Calculations on TiZr2S2Se4 (space group C2/m) (+2.25% biaxial strain in the (010) plane) with HSE06+D3(BJ) yield a calculated band gap of 0.83 eV.
Calculations on AlNiRuMo (space group F-43m) (with the lattice vectors of TiRuNiAl) with HISS yield an electronic DOS in a window of about ±0.2 eV centered on the Fermi energy of 0.282 states/eV per atom, a spin polarization near the Fermi level of 98.39 % and a largest local spin magnetic moment μ_spin of 1.413 μB.
With DFT (r2SCAN), we obtain for AlGaAsSb (space group Pmm2) a distance from antimony to the furthest atom in its first coordination sphere of 2.635 Å.
With hybrid DFT (HSE06), we obtain for BAlAs2 (space group Pmm2) (under biaxial strain of -1.5% in the (001) plane) a distance from arsenic to the furthest atom in its first coordination sphere of 2.411 Å and a (001) out-of-plane strain of 1.142 %.
With DFT (PBEsol), we obtain for NbSi (space group Cmcm) an electronic DOS in a window of about ±0.2 eV centered on the Fermi energy of 0.554 states/eV per atom, a mean magnitude of the group velocity on the Fermi surface of 5.084 10⁵ m/s, a polarization-averaged intraband plasma energy of 5.433 eV and a ρ × λ (directional average) of 9.718 10⁻¹⁶ Ω m².
Calculations on SnTi (space group P63/mmc) (with the lattice vectors of TiGe) with DFT (PBEsol) (remark: without LO-TO splitting) yield a top zone-centre optical mode of 372 cm⁻¹.
Calculations on Zr3NbC4 (space group Pmmm) (with the lattice vectors of NbTi3C4) with SCAN yield an electronic DOS in a window of about ±0.2 eV centered on the Fermi energy of 0.200 states/eV per atom.
Calculations on SbO2At (space group Cmcm) (ε_biax = +2% in the (001) plane, all other strains zero) with HSE06+D3(BJ) (remark: doubtful) yield an electronic DOS in a window of about ±0.2 eV centered on the Fermi energy of 0.189 states/eV per atom.
Calculations on Ag3Ni2 (space group R-3m) with TM yield an electronic DOS in a window of about ±0.2 eV centered on the Fermi energy of 0.799 states/eV per atom, a spin polarization near the Fermi level of -44.39 % and a largest local spin magnetic moment μ_spin of 0.334 μB.
With RPA@r²SCAN, we obtain for NbCo2Si2 (space group I4/mmm) an E_form of -0.43 eV per atom.
Calculations on MoTeS4 (space group P2/m) (+2% biaxial strain in the (100) plane) with DFT (LDA) yield an electronic DOS in a window of about ±0.2 eV centered on the Fermi energy of 0.699 states/eV per atom, a spin polarization near the Fermi level of 2.29 % and a largest local spin magnetic moment μ_spin of 1.039 μB.
With TASK, we obtain for ordered MnSe0.125Te0.875 (space group P3m1) (with the lattice vectors of Zn8SeTe7) a net magnetization of 2.50 μ_B/atom.
Calculations on ZrSiP2 (space group Pm) with PET-OMAD-S (machine-learned potential) (remark: without LO-TO splitting) yield a top zone-centre optical mode of 493 cm⁻¹.
Calculations on CdZnMg2Te4 (space group Pm) (under biaxial strain of +2.4% in the (001) plane) with hybrid DFT (HSE06) yield a calculated band gap of 2.13 eV.
Calculations on InGa3S4Te2 (space group Cm) with DFT (r2SCAN) yield a mean interatomic distance between gallium and its 4 nearest neighbouring atoms of 2.390 Å and a mean interatomic distance between indium and its 4 nearest neighbouring atoms of 2.574 Å.
With DFT (r2SCAN), we obtain for CdSiN2 (space group I-42d) (under biaxial strain of -1.2% in the (001) plane) an E_strain of 2.377 meV atom⁻¹ and a mean in-plane stress σ_∥ (positive = tensile) of -2.736 GPa.
Calculations on tetragonal YOF with hybrid DFT (HSE06) yield a unit-cell edge length a of 3.831 Å, a unit-cell parameter c of 5.455 Å, a theoretical density of 5.141 g/cm³ and a mean nearest-neighbour distance of 2.316 Å. In the lab, YOF (P4/nmm) shows a = 3.938, c = 5.47 Å (γ, PbFCl type). In the lab, YOF (rhombohedral, R-3m) shows a density of 5.23 g/cm³ (powder, X-ray density, X-ray diffraction).
With MS1, we obtain for Mg5CaSb4 (space group P-3m1) (with the lattice vectors of CaMg5As4) a calculated band gap of 0.42 eV.
With HLE17, we obtain for Na2H2Cl3F (space group Pm) (remark: doubtful) a harmonic mean of the directional hole effective masses of 3.416 m₀.
With DFT (r2SCAN), we obtain for chalcopyrite CuBS2 a bulk modulus B of 123 GPa.
Calculations on Fe2SrC2 (space group I4/mmm) with hybrid DFT (HSE06) yield a min. optical phonon freq. at Γ (imag. as negative) of 108.4 cm⁻¹.
Calculations on YSmO2Br2 (space group Imma) with hybrid DFT (HSE06) (remark: doubtful: it relaxed to a cell whose proportions differ from the given one's by over 8%) yield a calculated band gap of 3.46 eV.
Calculations on Hg2CdMgTe4 (space group I-42m) with DFT (r2SCAN) yield a harmonic mean of the directional hole effective masses of 0.164 m₀.
With DFT (PBEsol), we obtain for Ga2NAs (space group P-4m2) a min. optical phonon freq. at Γ (imag. as negative) of 59.27 cm⁻¹.
Calculations on Ag5Pt2 (space group C2/m) with DFT (PBEsol) yield a Debye temperature (elastic) of 244.5 K.
With DFT (PBEsol), we obtain for CoVZrSi2 (space group I-4m2) an electronic DOS in a window of about ±0.4 eV centered on the Fermi energy of 0.870 states/eV per atom, a spin polarization near the Fermi level of 10.51 %, a maximum phonon frequency at Γ (simulation cell) of 513.9 cm⁻¹ and a largest local spin magnetic moment μ_spin of 0.813 μB.
Calculations on AlGa3N2P2 (space group Cm) (uniaxially strained by +1.5% along [010], zero transverse strain) with PET-OMat-S+D3(BJ) (machine-learned potential) yield a min. optical phonon freq. at Γ (imag. as negative) of 83.94 cm⁻¹.
Calculations on CdMgSeTe (space group R3m) with DFT (PBEsol) yield a Debye temperature (elastic) of 184.6 K.
With PET-OMAD-S (machine-learned potential), we obtain for ordered LaSe0.75S0.25 (space group Pm-3m) a bulk modulus B of 74 GPa.
With DFT (LDA), we obtain for TiPtPd2 (space group Cmcm) (on the lattice of TiPtNi2) a calculated band gap of 0.00 eV.
Calculations on CoFe2 (space group P-3m1) with DFT (r2SCAN) yield a calculated band gap of 0.00 eV.
Calculations on 15R-SiC (space group R3m) (+1.6% biaxial strain in the (11-20) plane, other dimensions held) with vdW-DF3-opt2 yield a calculated minimum vertical band gap of 3.183 eV. When unstrained SiC (3C, F-43m) is measured, the smallest direct gap is 6.0 eV (298 K).